Calculated properties

| Formula | Space group | Functional | Energy of formation [eV/atom] | experimental value |
|---|---|---|---|---|
| LaO12Ti6 | C2/m, monoclinic | HSE06 | -3.2 | - |
| CuSi2V | P63/mmc, hexagonal | r2SCAN | 0.0 | - |
| BiSe5Sr2Y | Pnma, orthorhombic | r2SCAN | -1.7 | - |
| silicon disulfide (SiS2) | P42/nmc, tetragonal | r2SCAN+rVV10 | -0.7 | SiS2 (Ibam): formation enthalpy = -250.6 kJ/mol (298 K) |
| CaNi3Se4 | P21/c, monoclinic | r2SCAN | -0.7 | - |
| Ca2La3Ge5 | Pnma | r2SCAN | -0.8 | - |
| MgB26 | P-4n2 | SCAN | 0.0 | - |
| MoNiO6Ti | Pbcn, orthorhombic | r2SCAN+U | -2.3 | - |
| Mo2N5Y | Pnc2, orthorhombic | r2SCAN | -0.8 | - |
| O6RuV2 | P21/c, monoclinic | r2SCAN+U | -2.1 | - |
| In5As4P | I4/m | r2SCAN+rVV10 | -0.2 | - |
| BeGeW2Te6 | P-1 | r2SCAN+rVV10 | -0.1 | - |